DFT results

Crystal & Symmetry & Theory & Result & expt. \\
\hline
monoclinic Zr$_3$Pd$_2$Si$_4$ & C2/m, No. 12 & r²SCAN & stiffness matrix element C$_{11}$ 209 GPa; stiffness matrix element C$_{12}$ 156 GPa; stiffness matrix element C$_{13}$ 109 GPa; stiffness matrix element C$_{22}$ 245 GPa; stiffness matrix element C$_{23}$ 109 GPa; stiffness matrix element C$_{33}$ 251 GPa & - \\
LaCo2Zn3 & Pmma & r²SCAN & nearest-neighbour bond length d(Co–Zn) 2.48 Å; d$_{NN}$(Zn–Zn) 2.58 Å; nearest-neighbour bond length d(La–Co) 2.94 Å & - \\
Ac2MoSbO8 & P-1 & r2SCAN+U shifted to the HSE06 gap & index of refraction at 589 nm along a principal axis tilted 23° from a 2.02; index of refraction at 589 nm for light polarized 7° from the c-axis 2.19; n(589 nm) at 44° from the b axis 2.29 & - \\
hexagonal molybdenum diselenide (MoSe$_2$) & P$\bar{6}$m2, No. 187 & r2SCAN+rVV10 & effective mass of conduction electrons within the a–b plane 0.68 m₀; effective electron mass in the c direction 0.69 m₀ & MoSe2 (P63/mmc): electron mass = 0.8 m_e (monolayer) \\
monoclinic K$_2$TlPbCl$_6$ & P2$_1$/c, No. 14 & r2SCAN+rVV10 & mean net atomic charge of K from Bader analysis 0.87 e; mean net atomic charge of Tl from Bader analysis 1.01 e; mean net atomic charge of Pb from Bader analysis 1.33 e; mean net atomic charge of Cl from Bader analysis -0.68 e & - \\
rhombohedral SbSiSe$_3$ & R$\bar{3}$, No. 148 & r2SCAN+rVV10 & energy separation ΔE to the next valence band 0.98 eV & - \\
tetragonal AcSeI & P4/nmm, No. 129 & r2SCAN+rVV10 & electron effective mass m$_n$* (density of states) 0.93 m₀; electron effective density of states (Nc) at 300 K 2.3e+19 cm^-3; energy difference between the first and second conduction bands 0.00 eV; effective mass (holes) 0.89 m₀; density-of-states mass m$_d$* for holes 3.0 m₀; effective DOS N$_v$ (T = 300 K) 1.3e+20 cm^-3 & - \\
BaSrP2O7 & No. 62 & r²SCAN & principal EFG component V$_{zz}$ at the Ba site -5.91 ×10²¹ V/m²; quadrupole asymmetry parameter for barium 0.04; modulus of the barium nuclear quadrupole coupling e²Qq/h 33.7 MHz; Ba NQR frequency ν$_{NQR}$ (highest line) 16.9 MHz; principal EFG component V$_{zz}$ at the Sr site -4.76 ×10²¹ V/m²; quadrupole asymmetry parameter for strontium 0.05 & - \\